Computed values

- tetragonal ScPd9Ag2 in P4/mmm: OFR2 electronic DOS in a window of about ±0.4 eV centered on the Fermi energy 0.840 states/eV per atom
- triclinic La5YNi4Au4 in P-1: MACE-MPA-0 (machine-learned potential) bulk modulus 63 GPa
- tetragonal LaRhGa5 in P4/mmm, neutral La monovacancy, 28-atom supercell: PBEsol electronic DOS in a window of about ±0.4 eV centered on the Fermi energy 0.389 states/eV per atom
- rhombohedral PtBi2Se in R-3m, neutral Se monovacancy, 28-atom supercell: r2SCAN mean radial displacement of the defect's first coordination shell (positive outward) 0.056 Å, largest atomic shift in the host crystal 0.082 Å
- tetragonal Cs4TeHI in I4mm, (1 0 0) surface, 5.6 Å slab: r2SCAN calculated VBM–CBM gap 2.4 eV
- tetragonal PdPtNi2GeTi in P4mm: optPBE-vdW (remark: doubtful: it includes the strain energy of another functional's geometry) energy relative to the composition-weighted average of Pd2Ni2GeTi and Pt2Ni2GeTi in their P4mm forms 24.47 meV per atom
- Zr2NiZn3, slab cut parallel to the (10-10) plane, roughly 9 angstroms thick, using the ordered phase's crystallographic axes: HSE12 total magnetic moment per atom 0.4 Bohr magnetons per atom
- MnSi2, slab cut parallel to the (001) plane, approximately 15 Å thick: HSEsol calculated VBM–CBM gap 0.0 eV